Calculated properties

Q: What does DD-PBE0 on HSE06 geometries give for Ti on Si's site in beta-Si3N4 in P63/m (charge -2, spin 1, about Cs symmetry)?
A: The N↑ − N↓ summed over all N atoms is 0.31 electrons, the N↑ − N↓ summed over all Si atoms is 0.22 electrons and the N↑ − N↓ summed over all Ti atoms is 1.47 electrons.

Task: estimate the HSE result for a silicon–oxygen divacancy (V_Si–V_O) in Si₂N₂O in Cmc2₁ (charge -1, spin 1/2, about C1 symmetry).
Answer: N↑ − N↓ summed over all N atoms 0.97 electrons, N↑ − N↓ summed over all O atoms 0.00 electrons and N↑ − N↓ summed over all Si atoms 0.03 electrons